Computed values

Compound	Symmetry	Case	Method	Result
BaPt3Se4	Pm-3n	spin-unpolarized	r²SCAN	density 9.55 g/cm³; cohesive energy 4.37 eV/atom; states at Fermi level 0.096 per eV per atom
K2Cd3Te4	P42/mcm	-	r2SCAN+rVV10	energy above competing phases 37 meV/atom
ZrNi4P2	P42/mnm	-	HSE	theoretical band gap 0.00 eV
LaNi	Cmcm	-	r²SCAN	volume 22.7 Å³/atom